Calculated properties

BeZnS₂ (Pna2₁), neutral V_{Zn} center, 32-atom host supercell, chemical potentials taken from the elemental phases
functional: PET-OMat-S+D3(BJ) (machine-learned potential)
defect formation enthalpy ΔHf: 4.35 eV

CuBiS₂ (R3̄m), (112̄0) face, slab thickness = 10.4 Å
functional: r2SCAN
average nearest-neighbor distance: 2.260 Å
film thickness measured between the outermost atomic centers: 8.130 Å
minimum nearest-neighbour distance: 2.112 Å

Ca₄Bi₂O (I4/mmm), As_{Bi} center, 1 out of 10
functional: PBE0
theoretical maximum gap around the Fermi energy: 2.119 eV
theoretical energy gap between occupied and unoccupied states: 2.119 eV

NiPSe3 (C2/m), sheet, 2 layers
functional: PBEsol+DMFT
remark: not the ground state
largest local d moment surviving at long times in the paramagnet: 1.779 Bohr magnetons
max. instantaneous d moment: 1.853 Bohr magnetons